DFT results

Calculations on substitutional boron complexed with substitutional sulfur in cubic diamond (C) (charge -1, atom: S with 3 C at 1.73 to 1.75 Å and 1 B at 1.75 Å, part of the defect) with r²SCAN ΔSCF (remark: such values missed their lab check, which had only other elements; one k-point can split like atoms by about 0.3 eV) yield a S 2p BE shift referenced to the sulfur-on-carbon defect with charge +2 of -6.83 eV, an initial-state S 2p binding-energy shift with respect to the S_C defect with charge +2 of -6.66 eV and a final-state component of the S 2p CLS (vs. S_C with q = +2) of -0.17 eV.
With HSE06 ΔSCF on r²SCAN geometries, we obtain for carbon-site sulfur complexed with a carbon-site vacancy in 4H-SiC (4H polytype, charge +2, on the C site with 4 Si at 1.89 Å and the C site with 4 Si at 1.88 to 1.90 Å, atom: S with 4 Si at 2.17 to 2.39 Å, part of the defect) (remark: such values missed their lab check, which had only other elements) a S 2p BE shift referenced to the sulfur-on-carbon defect with charge +2 of -0.40 eV.
Calculations on Na on Zn's site next to S on O's site in wurtzite ZnO (P63mc) (charge +1, atom: S with 1 O at 1.73 Å, 2 Zn at 2.29 Å and 1 Na at 2.68 Å, part of the defect) with HSE06 ΔSCF on r²SCAN geometries (remark: such values missed their lab check, which had only other elements) yield a S 2p BE shift referenced to the sulfur-on-oxygen defect with charge 0 of 2.22 eV.
With PBEsol ΔSCF on r²SCAN geometries, we obtain for zinc-site aluminum complexed with a zinc-site vacancy in zinc-blende ZnS (charge -1, atom: S with 1 Al at 2.21 Å and 2 Zn at 2.31 Å, 2.2 Å from the defect) (remark: such values missed their lab check, which had only other elements) a S 2p XPS chemical shift relative to the defect-free host of -0.67 eV.
Calculations on hafnium-site niobium complexed with oxygen-site sulfur in monoclinic HfO2 (P21/c, no. 14) (charge +1, on the O site with 3 Hf at 2.04 to 2.14 Å, atom: S with 1 Nb at 2.32 Å, 4 Hf at 2.41 to 3.19 Å and 9 O at 2.64 to 2.99 Å, part of the defect) with PBEsol ΔSCF on r²SCAN geometries (remark: such values missed their lab check, which had only other elements) yield a S 2p BE shift referenced to the sulfur-on-oxygen defect with charge 0 of 0.46 eV.
With r²SCAN ΔSCF on HSE06+D3(BJ) geometries, we obtain for an S atom (bonded to 3 Mo at 2.36 to 2.37 Å; 3.2 Å from the defect's centre; 1.4 Å into the monolayer MoS2 from the other interface) at an S vacancy (charge -2; spin moment 2 μB; 1.6 Å into the monolayer MoS2 from the interface) in a stack of 1L MoS2 covered by amorphous Al2O3 (remark: atoms' shifts narrowly missed their lab check; one small model of the interface; the mean of any spin-split line) a defect-induced shift in the S 2p binding energy of the same atom of -1.06 eV.
Calculations on aluminum-site beryllium complexed with nitrogen-site sulfur in AlN (charge 0, atom: S with 1 Be at 2.12 Å and 3 Al at 2.20 to 2.24 Å, part of the defect) with PBEsol ΔSCF on r²SCAN geometries (remark: such values missed their lab check, which had only other elements) yield a S 2p BE shift referenced to the sulfur-on-nitrogen defect with charge +1 of -0.84 eV.